| Formula | Symmetry | Method | Cell volume per atom [Å3/atom] |
|---|---|---|---|
| Ge2Si7C | R3m | PBEsol | 18.5 |
| GaAuCa2 | #123 | r2SCAN | 24.0 |
| H4MnSOCl2 | #5 | PET-OMat-S+D3(BJ) (machine-learned potential) | 14.7 |
| Ga3Cu3Pd | #176 | PET-OMAD-S (machine-learned potential) | 13.3 |